First-principles data

NiSi (space group Pnma), B at a vacancy trap on the Si sublattice; RPBE on rescaled r2SCAN geometries (remark: not checked against measurements); log10 of the vacancies per host atom needed to trap half of the B (100 °C): -30.1; log10 of the vacancies per host atom needed to trap half of the B (400 °C): -17.0; log10 of the vacancies per host atom needed to trap half of the B (800 °C): -10.9
CuAl2 (space group I4/mcm), B at a vacancy trap on the Cu sublattice; RPBE on rescaled r2SCAN geometries (remark: not checked against measurements); log10 of the vacancies per host atom needed to trap half of the B (100 °C): -6.9; log10 of the vacancies per host atom needed to trap half of the B (400 °C): -4.1; log10 of the vacancies per host atom needed to trap half of the B (800 °C): -2.9
RuSi (space group Pm-3m), B at a vacancy trap on the Si sublattice; PBEsol on rescaled r2SCAN geometries (remark: not checked against measurements); log10 of the vacancies per host atom needed to trap half of the B (100 °C): -24.0; log10 of the vacancies per host atom needed to trap half of the B (400 °C): -13.8; log10 of the vacancies per host atom needed to trap half of the B (800 °C): -9.0
OsAl (space group Pm-3m), B at a vacancy trap on the Al sublattice; DFT (r2SCAN) (remark: not checked against measurements; the lone vacancy reconstructs, with one Os atom moved from its own site to a site of Al); log10 of the vacancies per host atom needed to trap half of the B (100 °C): -28.3; log10 of the vacancies per host atom needed to trap half of the B (400 °C): -15.8; log10 of the vacancies per host atom needed to trap half of the B (800 °C): -10.1
Ti2AlC (space group P6_3/mmc), B at a vacancy trap on the Ti sublattice; RPBE on rescaled r2SCAN geometries (remark: not checked against measurements; the lone vacancy reconstructs, with one Al atom moved from its own site to a site of Ti); log10 of the vacancies per host atom needed to trap half of the B (100 °C): -10.7; log10 of the vacancies per host atom needed to trap half of the B (400 °C): -5.7; log10 of the vacancies per host atom needed to trap half of the B (800 °C): -3.3
Ni3Al (space group Pm-3m), B trapped at a vacancy of Al; r2SCAN+rVV10 on rescaled r2SCAN geometries (remark: not checked against measurements; run without spin, though r2SCAN would give the crystal moments); log10 of the vacancies per host atom needed to trap half of the B (100 °C): -11.3; log10 of the vacancies per host atom needed to trap half of the B (400 °C): -7.4; log10 of the vacancies per host atom needed to trap half of the B (800 °C): -5.5
CoAl (space group Pm-3m), B at a vacancy trap on the Co sublattice; r2SCAN+rVV10 on rescaled r2SCAN geometries (remark: not checked against measurements; run without spin, though r2SCAN would give the crystal moments); log10 of the vacancies per host atom needed to trap half of the B (100 °C): -22.6; log10 of the vacancies per host atom needed to trap half of the B (400 °C): -12.9; log10 of the vacancies per host atom needed to trap half of the B (800 °C): -8.5
NiAl (space group Pm-3m), B at a vacancy trap on the Ni sublattice; RPBE on rescaled r2SCAN geometries (remark: not checked against measurements); log10 of the vacancies per host atom needed to trap half of the B (100 °C): -15.1; log10 of the vacancies per host atom needed to trap half of the B (400 °C): -8.8; log10 of the vacancies per host atom needed to trap half of the B (800 °C): -5.8